First-principles data

DFT (r2SCAN) predicts that neutral V_Ta in Mg₃TaIr₄ (space group P4/mmm, no. 123) (calculated in a cell of 32 atoms) has a DOS within ~0.4 eV of EF of 0.406 states/eV per atom.
N12 gives Ge_Ga (14-fold site) in MgRu₄FeGa₂ (space group P4/mmm, no. 123) (1 out of 8) (remark: not the ground state) a DOS within ~0.4 eV of EF of 0.874 states/eV per atom, a spin polarization near the Fermi level of 4.18 %, a M_tot per cell of 9.229 μB and a maximum site-projected spin moment of 2.153 μB.
DFT (r2SCAN) predicts that the (110) surface of Ag2CuIn4 (space group C2/m) (4.1 Å film) (remark: doubtful) has a DOS within ~0.2 eV of EF of 0.434 states/eV per atom.
HSE12s predicts that a nanosheet of Mo₂Se₃Te (remark: doubtful) has an E_vac − E_VBM of 5.86 eV.
DFT (LDA) gives a nanosheet of Nb₃TeI₇ (space group P3m1, no. 156) (2 monolayers) (remark: doubtful) an E_vac − E_CBM of 4.37 eV.
optPBE-vdW predicts that the (10-10) facet of Y₆RuGa₂ (space group P-62m, no. 189) (film thickness 6.7 Å) has an electron work function of 3.24 eV.
HISS+SOC gives BaSn2O3 (space group C2/c) a theoretical bandgap of 1.94 eV.
SOGGA predicts that the (110) facet of MnFe₃Ni (space group I4mm, no. 107) (film thickness 7.9 Å) (remark: doubtful: it includes the strain energy of another functional's geometry) has a surface energy σ of 2.82 J m-2.
DFT (PBEsol) gives TiPtAu7 (space group Imm2) a theoretical bandgap of 0.00 eV.
hybrid DFT (HSE06) gives Co_Ni in Hf₃PdNi₂Al₃ (space group P-62m, no. 189) (x_Co = 16.7%) a DOS within ~0.4 eV of EF of 0.275 states/eV per atom.
hybrid DFT (HSE06) predicts that neutral V_H in PuH₂ (space group Fm-3m, no. 225) (supercell of 24 atoms, under hydrogen-rich conditions) (remark: not the ground state; doubtful: it includes the strain energy of another functional's geometry) has a ΔEf of 1.06 eV.
r²SCAN+rVV10 predicts that B substituting for Ga in zinc-blende GaP (space group F-43m) (1 in 27) has a ΔE_sub of 1.33 eV.
DFT (PBEsol) gives the (10-11) facet of hcp Ru (space group P6₃/mmc, no. 194) (film thickness 6.1 Å) a surface energy σ of 3.41 J m-2.
DFT (PBEsol) gives the (110) facet of PtPd₄ (space group I4/m, no. 87) (film thickness 4.3 Å) an electron work function of 4.92 eV.
DFT (r2SCAN) predicts that Hf₂GaC (space group R-3m, no. 166) has an average volume per atom of 16.1 Å3/atom.
BEEF-vdW gives PtPd₃Ni₄ (space group C2/m, no. 12) a DOS within ~0.4 eV of EF of 1.468 states/eV per atom and a maximum site-projected spin moment of 0.761 μB.